Computed values

WC gives the hexagonal close-packed metallic silver (10-10) surface (film 12.3 angstroms in thickness) a DOS near EF (about ±0.2 eV) of 0.289 states/eV per atom. PBEsol gives the (110) surface of FeCoPtNi (Pmm2) (4.2 Å film) a surface energy σ of 2.09 J/m². PBE predicts that CdBaPF (P4/nmm) has a volume of 22.9 Å3/atom. PBE predicts that aluminum indium nitride (Al3InN4) (P3m1) has a volume of 11.9 Å3/atom.